When wurtzite AlN doped with 27.1% Sc on the cation sites ((0001) film, 0% epitaxial strain, one Al<sub>35</sub>Sc<sub>13</sub>N<sub>48</sub> SQS supercell) is calculated with r²SCAN+rVV10 (remark: this method missed its lab check), the ε∞ (E ⊥ c) is 4.83 and the ε<sub>∞</sub> parallel to c is 5.05.
When an O atom (bonded to 2 Ga and 2 Zn; 2.65 Å from the defect) at an O vacancy holding one H (charge -1; as H on metal; the missing O was bonded to 2 Ga and 1 Zn; nearest metals Ga at 1.8 Å, Zn at 2.0 Å, Ga at 2.4 Å, Zn at 2.5 Å and Zn at 3.1 Å) in amorphous phase of In-Ga-Zn-O with 1:3:6 cation stoichiometry is calculated with DFT-r2SCAN (remark: not checked against measurements; a learned potential made the glass; it may ionize in a larger cell; metals trap two of the electrons, and in HSE06 such forms are almost never as stable as charge +1; without the cell's charged background, about 0.2 eV higher per unit of positive charge; with the core hole its sign may differ), the initial-state O 1s binding energy relative to the average for oxygen in the defect-free film is 0.62 eV and the defect-induced initial-state shift in the O 1s binding energy of the same atom is -0.31 eV.
When one Kr atom in amorphous Si2N2O (at one cell's bottleneck, in a ring of 6 Si, 5 N and 1 O atoms, centred 1.72 Å from the nearest atom of the undisturbed glass, closest contact Kr to Si 2.35 Å, at the transition state) is calculated with r²SCAN+rVV10 (remark: a learned potential made the glass; bonds of the glass change), the ω<sub>harm</sub> of the guest (highest mode, fixed host) is 270 cm^-1 and the guest harm. vib. freq. (2nd highest, glass fixed) is 210 cm^-1.
When the gas-phase reaction iPr-dad → CH3CH(CH3)NCHCHN + CH3CHCH3 (iPr-dad: 1,4-diisopropyl-1,4-diazabutadiene) is calculated with r²SCAN-D4//PBE0-D3(BJ) (remark: not checked against measurements), the 298 K enthalpy of reaction is 286.5 kJ/mol.
We ran HSE06-D3(BJ)//r²SCAN+rVV10 with a ωB97M-V cluster correction on the etch step (*Ge)3GeH + HF(g) → (*Ge)2GeHF + *GeH (HF breaking the Ge-Ge back bond) on H/Ge(111) at a coverage of one H on every top-layer Ge atom (supercell cross-section 1.25 nm²) (remark: r2SCAN+rVV10 missed its lab check on barriers) and found that its ΔE‡ relative to the adsorbed reactants is 2.16 eV, its barrier height relative to the separated reactants is 2.02 eV and its reverse barrier height is 1.40 eV.
When one F atom replacing one O atom in amorphous In-Ga-Zn oxide (In:Ga:Zn atomic ratio 2:1:1) (O site originally coordinated by Zn (1.98 Å) and three In (2.07, 2.15, 2.28 Å), E<sub>F</sub> at the CBM, referenced to ½F<sub>2</sub> and ½O<sub>2</sub>) is calculated with DFT-r2SCAN (remark: a learned potential made the glass; not checked against measurements; one site in one model; in a larger cell the conduction band may take its electrons), the E<sub>form</sub>, charge state -1 is -0.13 eV.
We ran DFT-PBEsol on Na interstitial migration in rhombohedral LaAlO<sub>3</sub> (path: the lowest for long-range travel, charge +1) (remark: rough, as the host's stress is far from linear; not checked against measurements) and found that its ΔP<sub>min</sub>, lowest principal value of the transition-state elastic dipole tensor less the orientational average of the ground-state one (P > 0 for expansion) is -11.8 eV, its middle eigenvalue of ΔP = P<sub>saddle</sub> − ⟨P<sub>ground</sub> state⟩, with ⟨ ⟩ the average over orientations (positive for lattice expansion) is -4.9 eV and its largest principal value of the saddle-point elastic dipole tensor relative to the orientationally averaged ground-state dipole tensor (positive for lattice expansion) is 23.1 eV.
We ran HSE06 on r²SCAN geometries on a Zn atom (bonded to 4 O at 1.90 to 2.16 Å) in amorphous phase of In-Ga-Zn-O with 5:1:6 cation stoichiometry (sample 2, generated by quenching, no defect introduced) (remark: such values missed their lab check; a learned potential made the glass; the sign means little, as η is near 1) and found that its ⁶⁷Zn NMR quadrupolar coupling parameter C_Q is -24.0 MHz.
When decomposition of adsorbed CH<sub>3</sub>C(O)NC to adsorbed CH<sub>3</sub> and adsorbed CNCO on the Co(0001) surface is calculated with optB88-vdW//rev-vdW-DF2 (remark: the same calculation in rev-vdW-DF2 missed its lab check), the barrier height from the adsorbed reactant to the transition state is 1.96 eV.
When IrH(CO)<sub>3</sub>* + H* → Ir(CO)<sub>3</sub>* + H<sub>2</sub>* on IrAl(110) (Al/Ir termination) is calculated with optB88-vdW//rev-vdW-DF2 (remark: the same calculation in rev-vdW-DF2 missed its lab check; only an estimate, as no saddle converged), the activation barrier with respect to the separately adsorbed reactants is 1.14 eV.
When anatase TiO<sub>2</sub>:La,P (1 La and 1 P at Ti sites, 8-formula-unit cell) (lowest-energy configuration found, relaxed to zero stress, space group P1, parent anatase axes with a ≤ b, single domain at 0 K and constant strain) is calculated with DFT (LDA) (remark: the same calculation in r2SCAN+rVV10 missed its lab check; the anatase cell is probably only metastable; the anatase cell is partly reconstructed), the minimum eigenvalue of the total (electronic + ionic) dielectric tensor is 19.5, the middle eigenvalue of the static dielectric tensor is 25.6 and the largest principal component of the total (electronic + ionic) static dielectric tensor is 31.9.
We ran PBEsol on r²SCAN geometries on Sc_Pt at the unstable stacking fault along the 1/6[11-2] slip path on (111) in Pt [Fm-3m] (remark: not checked against measurements) and found that its ΔE<sub>seg</sub> (site adjacent to the fault plane, nearest position, negative = segregation favored) is -0.076 eV and its minimum segregation energy among sites near the fault, negative if attractive is -0.119 eV.
We ran r²SCAN+rVV10 on TiN(100) slab, initially bare, with Br surface coverage of 5.6 atoms per square nanometre (0.71 nm^2 surface supercell) and found that its mean Bader charge of added Br bonded to 1 Ti is -0.52 e and its average Br-Ti distance for added Br with 1 bonded Ti neighbors is 2.399 Å.
When the gas-phase dissociative ionization e⁻ + Hf(NHMe)4 → Hf(NHMe)3⁺ + NHMe + 2 e⁻ is calculated with ωB97M-V//ωB97X-D3(BJ) (remark: not checked against measurements), the thermochemical onset at 0 K is 9.73 eV.
We ran r²SCAN+rVV10 on rev-vdW-DF2 geometries on an ordered monolayer of C6H6O (R-OH → RO* + ½ H2, R = phenyl) on adsorbate-free Cu(111) surface (remark: not checked against measurements; a small difference, which magnifies errors) and found that its ΔE<sub>rxn</sub> per additional molecule for a coverage change from 3.64 to 4.55 nm⁻² (exothermic if negative) is -0.9 eV and its ΔE<sub>rxn</sub> per additional molecule for a coverage change from 4.55 to 5.21 nm⁻² (exothermic if negative) is 0.4 eV.
When a neutral Zn atom interacting with a neutral Re atom in vacuum (lowest electronic state found, classical scattering, repulsive part of the potential, vs. center-of-mass energy) is calculated with scalar-relativistic MP2 (remark: not checked against measurements; less sure, as one determinant describes the pair poorly), the transport cross section at 100 eV is 4.43 Å².